When Al2As12GaIn9 (Cm) is calculated with DFT (PBE), the average distance between Al and its 4 nearest neighbours is 2.554 Å and the average distance between Ga and its 4 nearest neighbours is 2.571 Å.
When Al5InN6 (Cm) is calculated with DFT (PBEsol), the average distance between Al and its 4 nearest neighbours is 1.909 Å.
We ran DFT (PBEsol) on In2Al2As3Sb (Pm) and found that its average distance between Al and its 4 nearest neighbours is 2.517 Å.
When AlGa2N3 (Cm) is calculated with DFT (PBE), the average distance between Al and its 4 nearest neighbours is 1.917 Å.
We ran DFT (PBE) on AlIn2BN4 (Cm) and found that its average distance between Al and its 4 nearest neighbours is 1.945 Å and its average distance between B and its 4 nearest neighbours is 1.724 Å.
When Al3As6Ga2In (P1) is calculated with DFT (PBEsol), the average distance between Al and its 4 nearest neighbours is 2.465 Å.
When Al3As2Ga2In3P6 (P1) is calculated with DFT (r2SCAN), the average distance between Al and its 4 nearest neighbours is 2.398 Å.
When Al3As3InSb (Cm) is calculated with DFT (PBEsol), the average distance between Al and its 4 nearest neighbours is 2.525 Å.